[PBEsol] theta-CuAl2 (space group I4/mcm), Ti on Cu's site (remark: not checked against measurements): change in defect formation energy at -1.5% volumetric strain under hydrostatic deformation = 110 meV, change in defect formation energy at +1.5% volumetric strain under hydrostatic deformation = -106 meV, strain-induced change in formation energy, (001) biaxial strain of -2% = 225 meV, strain-induced change in formation energy, (001) biaxial strain of +2% = -182 meV, change in defect formation energy at -1% strain under uniaxial stress along [100] = 31 meV, change in defect formation energy at +1% strain under uniaxial stress along [100] = -31 meV
[ωB97M-V//ωB97X-D3(BJ)] gas-phase abstraction Cu(iPr-amd) + H → Cu(CH3CH(CH2)NC(CH3)NCH(CH3)CH3) + H2, iPr-amd: N,N'-diisopropylacetamidinate (remark: this method missed its lab check on transition metals' reaction enthalpies): ΔHr(T = 298 K) = -33.3 kJ mol⁻¹, Gibbs free energy of reaction at 100 °C and 1 bar = -35.5 kJ mol⁻¹, Gibbs free energy of reaction at 200 °C and 1 bar = -36.4 kJ mol⁻¹, Gibbs free energy of reaction at 300 °C and 1 bar = -37.4 kJ mol⁻¹, Gibbs free energy of reaction at 400 °C and 1 bar = -38.4 kJ mol⁻¹
[r2SCAN+rVV10] a-SiOₓ (x = 1.5, Si₄₄O₆₆ model), one H2O molecule, static structure, most stable location in one simulation box, center-to-nearest-atom distance in undisturbed glass: 2.78 Å, shortest contact: H···O 2.02 Å (remark: the glass is a bond-switching model): harmonic vibrational frequency of the guest's highest mode with the glass atoms frozen = 3780 cm⁻¹, 2nd largest harmonic wavenumber of the guest species with the host immobilized = 3690 cm⁻¹, 3rd highest harmonic frequency of the guest (host atoms fixed) = 1590 cm⁻¹, harmonic vibrational frequency of the guest's 4th highest mode with the glass atoms frozen = 500 cm⁻¹, harmonic vibrational frequency of the guest's 5th highest mode with the glass atoms frozen = 450 cm⁻¹, harmonic vibrational frequency of the guest's 6th highest mode with the glass atoms frozen = 320 cm⁻¹
[r2SCAN-D4//ωB97X-D3(BJ)] unimolecular decomposition of CCl₂BrI(g) to CClBrI(g) and Cl(g) (remark: not checked against measurements): bond strength (BDE, 0 K) = 2.68 eV
[r2SCAN+rVV10] hydrogenated amorphous silicon carbonitride (SiCN:H) with 39% H (modelled as Si36N22C28H54), reaction Si-H + H2S → Si-SH + H2 of one molecule with one Si-H bond, at one 1.5 Å bond picked for a low product, with the attacked Si bonded to 1 H, 1 N and 2 C, and the leaving H to 1 Si (remark: this method missed its lab check on reaction energies; the glass is a bond-switching model): ΔrG at 25 °C and gas partial pressures of 1 bar each, with the by-product released as a gas = -0.76 eV, ΔrG at 400 °C and gas partial pressures of 1 bar each, with the by-product released as a gas = -0.63 eV, ΔrG at 900 °C and gas partial pressures of 1 bar each, with the by-product released as a gas = -0.51 eV
[r2SCAN] amorphous indium zinc oxide with an atomic In:Zn ratio of 1:5, O atom (bonded to 1 In and 3 Zn; 2.82 Å from the defect) at an O vacancy holding one H (charge -1; as H on metal; the missing O was bonded to 4 Zn; nearest metals Zn at 1.8 Å, Zn at 1.9 Å, Zn at 2.4 Å, Zn at 2.6 Å and Zn at 3.2 Å) (remark: such values missed their lab check; a learned potential made the glass; it may ionize in a larger cell; metals trap two of the electrons, and in HSE06 such forms are almost never as stable as charge +1): ¹⁷O quadrupole coupling C_Q (eQV_zz/h) = -1.68 MHz, η (EFG) = 0.38
[r2SCAN] amorphous InGaZnO₄, O atom (bonded to 2 In and 1 Ga; to 3 In and 1 Ga without the defect; 2.36 Å from the defect) at an O vacancy holding one H (charge +1; as H on metal; the missing O was bonded to 3 In and 1 Ga; nearest metals In at 1.9 Å, In at 2.1 Å, Ga at 2.4 Å, In at 2.4 Å and Ga at 3.3 Å) (remark: not checked against measurements; a learned potential made the glass; includes a lasting rearrangement of the glass; without the cell's charged background, about 0.2 eV higher per unit of positive charge; with the core hole its sign may differ): initial-state O 1s binding energy relative to the average for oxygen in the defect-free film = -0.10 eV, initial-state O 1s core-level binding energy shift relative to the same atom in the defect-free structure = 0.46 eV
[ωB97M-V//ωB97X-D3(BJ)] product complex of the gas-phase reaction Hf(N(CH3)2)3Cp + cyclo[NHSiH2NHSiH2] → Hf(cyclo[NSiH2NHSiH2])(N(CH3)2)2Cp + HN(CH3)2, singlet; second reactant: a molecular model of a silazane ring of two Si; surface modeled: silicon nitride (remark: not checked against measurements; a structure keeps a stray imaginary mode): relative enthalpy at 298 K (vs. separated reactants) = -84.2 kJ mol⁻¹
[r2SCAN-D4/SMD//B3LYP-D4] the aqueous cleavage of the Si-O bond of Si(OH)3-OTi(OH)3 (a cluster model of a silicate of Ti) by HF, 3 further explicit waters, etchant at 1 mol/L, associative path (remark: this method missed its lab check; includes the metal's uptake of water; the metal may hold too few waters; forms with a further bridge, which can be much lower, were left out): G(reactant complex) − G(separated reactants) at 25 °C = 1.0 kJ mol⁻¹, Gibbs free energy of the first transition state (Si-F bond formation) relative to the separated reactants at 25 °C = 39.9 kJ mol⁻¹, free energy of intermediate 1 (adduct) at 25 °C with respect to the separated reactants = 15.9 kJ mol⁻¹, Gibbs free energy of the second transition state (H transfer) relative to the separated reactants at 25 °C = 31.4 kJ mol⁻¹, ΔG(IM2) relative to isolated reactants (adduct, T = 25 °C) = 31.9 kJ mol⁻¹, Gibbs energy ΔG of the Si–O bond-breaking transition state TS3 at 25 °C referenced to infinitely separated reactants = 37.8 kJ mol⁻¹
[r2SCAN+rVV10] monoclinic (P21/c) HfO2 with Ca on 3.12% of the cation sites and compensating vacancies on 1.56% of the O sites, clamped to the polar phase's (111) plane at +3% biaxial strain, in its own lowest orientation, one quasi-random Hf31CaO63 cell (remark: not checked against measurements): ⟨ε^S⟩, static relative permittivity = 18.3, out-of-plane static dielectric constant (constant strain, long axis ~55° and twofold axis ~55° from the film normal, normal inside the obtuse angle) = 18.8, average high-frequency dielectric constant ε∞ = 4.63, lowest eigenvalue of the clamped static dielectric tensor = 15.1, intermediate principal static dielectric constant at constant strain = 19.2, maximum principal value of the clamped static dielectric tensor (constant strain) = 20.5
[RPBE on r2SCAN geometries] Ir (space group Fm3̄m, No. 225), W solute atom at an Ir lattice site, coherent TB on (111), (remark: not checked against measurements; the reference site may not be converged): segregation energy at the site closest to the fault plane (negative = bound) = -0.097 eV, segregation energy at the lowest-energy site near the fault (negative = bound) = -0.118 eV
[ωB97M-V//r2SCAN+rVV10] B2H6 adsorbed on bare α-Al2O3(0001), coverage 0.73 per nm², intact (remark: not checked against measurements): E_ads (negative for stable adsorption) = -0.63 eV
[LAK on r2SCAN geometries] amorphous gallium zinc oxide with an atomic Ga:Zn ratio of 1:1, O atom (bonded to 1 Ga and 2 Zn at 1.85 to 1.94 Å), sample 2, generated by quenching, no defect introduced (remark: such values missed their lab check; a learned potential made the glass): ¹⁷O quadrupole coupling C_Q (eQV_zz/h) = 4.87 MHz
[r2SCAN+rVV10] Pca2₁ ZrO₂ with 6.25% Ge on the cation sites, epitaxially strained to the (111) plane of the polar phase at -2% biaxial strain, in its own lowest-energy orientation, single Zr₃₀Ge₂O₆₄ SQS (remark: not checked against measurements): calculated energy band gap (counting any defect levels) = 4.32 eV
[r2SCAN+rVV10] α-cristobalite SiO₂ (101) with silanol number αOH = 4.9 nm⁻² (single silanols), N atom (in C16H41N4Nb; bonded to C and Nb) of reacted Nb(NtBu)(NEt2)3 (turned into C16H41N4Nb (with H2 from the slab, on O)), surface concentration Γ = 0.61 nm⁻² (remark: other products may be lower): bond length d(N-C) = 1.45 angstrom, bond length d(N-Nb) = 1.75 angstrom, z − z(top heavy atom of the adsorbate-free surface) = 2.4 angstrom
[binary-encounter-Bethe (BEB) theory on Hartree-Fock orbitals with an ωB97M-V threshold] gaseous InMe2(O2CH), name: (formato)dimethylindium (remark: not checked against measurements): total electron impact ionisation cross-section at 10 eV = 0.0130 Å², total electron impact ionisation cross-section at 12 eV = 0.324 Å², total electron impact ionisation cross-section at 15 eV = 1.24 Å², total electron impact ionisation cross-section at 20 eV = 4.03 Å², total electron impact ionisation cross-section at 30 eV = 8.34 Å², total electron impact ionisation cross-section at 50 eV = 12.5 Å²
[r2SCAN] charge-compensated Al/Ge co-doped polar orthorhombic ZrO₂ (Pca2_1) with Al on 6.25% and Ge on 3.12% of cation sites and vacancies on 1.56% of O sites, no applied stress, one SQS realization with cell contents Zr₂₉Al₂GeO₆₃ (remark: not checked against measurements; the polar phase is strongly distorted): average high-frequency dielectric constant ε∞ = 4.88
[r2SCAN+rVV10] OH-terminated amorphous HfO₂ (6.7 OH nm⁻²), (cyclopentadienyl)tris(dimethylamido)hafnium adsorbed on a full inhibitor layer of HCOOH (bound by HCOOH + OH* → CHO2* + H2O; 6.7 per nm²), 1.19 nm² of surface per supercell (remark: one patch of a glass that a learned potential made): d_min(N_molecule–H_inhibitor) = 2.29 angstrom, Δz of the precursor's Hf from the undisturbed layer's top heavy atom, positive above it = 2.6 angstrom, Q_Bader(adsorbate) = 0.06 e
[RPBE//r2SCAN+rVV10] rearranged form of bare C54-TiSi2(001), after adsorbing 23.0 H per nm², reaction 1/2 H2(g) → H(surface), periodic surface cell, 1.57 nm² in area (remark: not checked against measurements; a rebuilt layer, which a real surface needn't reach): mean ΔE_rxn from zero up to this coverage = 0.02 eV, mean energy of reaction for raising the coverage from 15.3 per nm² to this value = 0.03 eV
[a collision-limit estimate on r2SCAN-D4//PBE0-D3(BJ)] gas-phase reaction GaF3(SMe2) → GaF3 + Me2S (remark: not checked against measurements): log10 of an upper bound on the high-pressure rate constant in s⁻¹ at 200 °C = 2.6, log10 of an upper bound on the high-pressure rate constant in s⁻¹ at 300 °C = 5.2, log10 of an upper bound on the high-pressure rate constant in s⁻¹ at 400 °C = 7.0
[PBE0-D3(BJ)//ωB97X-D3(BJ)] gas-phase dissociative ionization e⁻ + GeMe(NMe2) → Ge(NMe2) + CH3⁺ + 2 e⁻ (remark: not checked against measurements): thermodynamic threshold (T = 0 K) = 12.63 eV
[RPBE//rev-vdW-DF2] adsorbed layer of O atoms on W(110), slab area 1.14 × 10⁻¹⁴ cm² per cell: average formation energy per adsorbate with respect to O₂ gas, 0.9 adsorbates/nm² = -3.80 eV, average formation energy per adsorbate with respect to O₂ gas, 2.6 adsorbates/nm² = -3.84 eV, average formation energy per adsorbate with respect to O₂ gas, 5.3 adsorbates/nm² = -3.83 eV, average formation energy per adsorbate with respect to O₂ gas, 7.9 adsorbates/nm² = -3.77 eV, average formation energy per adsorbate with respect to O₂ gas, 10.5 adsorbates/nm² = -3.71 eV, average formation energy per adsorbate with respect to O₂ gas, 14.1 adsorbates/nm² = -3.56 eV
[PBEsol] Al1 Ru1 (space group Pm3̄m, No. 221), under uniaxial tension along [211], all other stress components relaxed (remark: not checked against measurements; in r2SCAN an instability sets in before the peak): engineering strain corresponding to the ideal tensile strength = 20 %
[scalar-relativistic r2SCAN] pair of neutral Mn and Bi atoms in vacuum, lowest electronic state found, unrestricted calculation (remark: spin-contaminated, so the true ground state's may differ): difference between the numbers of majority- and minority-spin electrons at 1.8 Å = 4, difference between the numbers of majority- and minority-spin electrons at 2 Å = 4, difference between the numbers of majority- and minority-spin electrons at 2.2 Å = 4, difference between the numbers of majority- and minority-spin electrons at 2.4 Å = 4
[rev-vdW-DF2] AlCl₂F/Al₃Ti(110) (Al-terminated): change in zero-point vibrational energy (ZPVE) upon adsorption = 0.01 eV, total net Bader charge summed over the adsorbate atoms = -1.20 e, work function shift on adsorption at 1 adsorbate per 1.4 nm² = 0.53 eV, maximum harmonic vibrational wavenumber of the adsorbate = 463 cm⁻¹
[r2SCAN+rVV10] freestanding (001)-oriented rutile SnO₂ (P42/mnm) film 10 cation layers thick, clean surface (remark: not checked against measurements): diagonal component of the surface stress tensor along the 4.75 Å cell edge (tension positive) = 2.70 N/m, surface stress f⊥ (perpendicular to the 4.75 Å cell edge, positive for tension) = 2.70 N/m, absolute value of the shear surface stress τxy with x parallel to the 4.75 Å lattice vector = 0.00 N/m
[B2GP-PLYP-D3(BJ)//ωB97X-D3(BJ)] gaseous IrF3(NH2)⁻, triplet, anion of: amidotrifluoroiridium (remark: the singlet is spin-contaminated, so the true gap may differ much): singlet–triplet electronic energy gap (ES − ET) = 0.25 eV
[r2SCAN molecular dynamics] pristine Mo(110), one impact of a neutral 25 eV Cl atom, target at 0 K, bombarded at normal incidence, line of incidence 0.87 Å from Mo in the surface plane and 0.84 Å from Mo 2.1 Å beneath it, depth zero at the highest host atom, negative on the vacuum side (remark: one trajectory, not a mean): lattice kinetic energy of the slab at time 0.7 fs = 0.00 eV, lattice kinetic energy of the slab at time 5.9 fs = 0.00 eV, lattice kinetic energy of the slab at time 10.9 fs = 0.01 eV, lattice kinetic energy of the slab at time 16.1 fs = 0.07 eV, lattice kinetic energy of the slab at time 20.6 fs = 2.89 eV, lattice kinetic energy of the slab at time 24.3 fs = 8.43 eV
[r2SCAN + T-matrix and Boltzmann transport] wurtzite ZnO (space group P63mc), Ni on Zn's site, charge +1, 3 unpaired electrons, no free-carrier scattering, 1e20 defects/cm³, 300 K, relaxation-time approximation (remark: this method missed its lab check on dopants that give free carriers; the defect's scattering is probably a little low; leaves out scattering by the defect's spin or reorientation): frequency below which phonons contribute 50% of κL = 2.2 THz, phonon MFP at 50% thermal conductivity accumulation = 120 nm
[LC-ωPBE-D3(BJ)/SMD//B3LYP-D4] Si–Si cleavage step in silicon wet etching by aqueous HO₂⁻ (cluster model Si(SiH₃)₂(OH)-SiH₃, no O–O cleavage), 3 additional explicit water molecules, 1 M etchant, associative mechanism (remark: this method missed its lab check): Gibbs free energy of the product complex relative to the separated reactants at 25 °C = -65.6 kJ mol⁻¹
[RPBE//rev-vdW-DF2] CrB-type ZrSi: formation enthalpy at 298 K including harmonic vibrational contributions = -0.919 eV per atom
[LAK + Boltzmann transport] CsCl-type IrAl(110) roughened by a half-monolayer strip of its own atoms between two straight steps, steps about 12.7 Å apart, 76 Å² surface cell (remark: the same calculation in r2SCAN missed its lab check on pure metals): 1 - p (0 for a specular surface) = 0.445, one surface's contribution to (ρ − ρ0)d in a thick film, averaged over all current directions = 21.74 μΩ cm nm, excess resistivity–thickness product per surface in the thick-film limit, with current along the [001] step edges = 9.16 μΩ cm nm, Δρ·d per surface (thick-film limit, current along [11̄0], across the steps) = 34.25 μΩ cm nm